When cyclo[CCHCHCHCHCH] adsorbed on Si-terminated C54-TiSi2(111) is calculated with rev-vdW-DF2 (remark: this method missed its lab check), the formation energy (against CH4(g) and H2(g)) is 6.14 eV.
When CH3CH2CH2* → CH3CH2CH* + H* on Al/Sc-terminated Al3Sc(111) is calculated with harmonic transition-state theory on RPBE//rev-vdW-DF2, the log10 of the forward rate constant in s⁻¹ (200 °C) is 3.1, the log10 of the forward rate constant in s⁻¹ (300 °C) is 4.8, the log10 of the forward rate constant in s⁻¹ (400 °C) is 6.0 and the log10 of the backward rate constant in s⁻¹ (300 °C, per site at unit coverages) is 2.4.